First-principles data

| Crystal | Space group | Method | VRH shear modulus G [GPa] | Young's modulus (Voigt–Reuss–Hill average) [GPa] | C11 [GPa] | C12 [GPa] | C13 [GPa] | C33 [GPa] | experimental value |
|---|---|---|---|---|---|---|---|---|---|
| Y2HfN2S2 | I4/mmm | MACE-MPA-0 (machine-learned potential) | 70.22 | 178.5 | 262.5 | 79.77 | 53.52 | 272.2 | - |
| RhPt5Al4 | P4/mmm | MACE-MPA-0 (machine-learned potential) | 63.61 | 173.6 | 291.6 | 157.9 | 186.7 | 280.4 | - |
| cristobalite-like GeSe2 | I-42d | PET-MAD-S 1.6 (machine-learned potential) | 14.30 | 35.05 | 37.60 | 2.66 | 20.58 | 38.90 | GeSe2 (amorphous): shear modulus = 10 GPa, Young's modulus = 27.5 GPa |
| Pt2ZnGa2 | P-3m1 | PET-OMat-S (machine-learned potential) | 45.07 | 121.2 | 181.2 | 90.86 | 106.2 | 210.5 | - |